{"formula": "addition of H2O to aqueous [NbO(C2H3O2)(OH)2(H2O)] with loss of H⁺ to form [NbO(C2H3O2)(OH)3(H2O)]⁻", "case": "ligand, in any protonation state: acetate", "xc": "ωB97M-V/SMD//B3LYP-D4 with 12 explicit outer waters", "remark": "this method missed its lab check; the method's mean absolute error on like measurements is 1.6 log units", "pKa at 25 °C": 1.7, "standard Gibbs energy of reaction at 25 °C [kJ/mol]": 9.6}
{"formula": "loss of H⁺ from [NbO(OH)2(H2O)3]⁺ to give [NbO(OH)3(H2O)2] in water", "xc": "ωB97M-V/SMD//B3LYP-D4 with no outer waters and a literature proton hydration energy", "remark": "this method missed its lab check; the method's mean absolute error on like measurements is 4.1 log units", "pKa at 25 °C": -1.3, "standard Gibbs energy of reaction at 25 °C [kJ/mol]": -7.7}
{"formula": "aqueous equilibrium HS⁻ ⇌ S²⁻ + H⁺", "case": "ligand, in any protonation state: sulfide", "xc": "LC-ωPBE-D3(BJ)/SMD//B3LYP-D4 with no outer waters and a literature proton hydration energy", "remark": "the same calculation in ωB97M-V/SMD missed its lab check; the method's mean absolute error on like measurements is 3.8 log units", "pKa at 25 °C": 45.0}
{"formula": "the aqueous equilibrium [Ir(OH)2(H2O)4]⁺ ⇌ [Ir(OH)3(H2O)3] + H⁺", "xc": "PBE0-D3(BJ)/SMD//B3LYP-D4 with no outer waters and a literature proton hydration energy", "remark": "the same calculation in ωB97M-V/SMD missed its lab check; the method's mean absolute error on like measurements is 4.1 log units", "pKa at 25 °C": 6.9}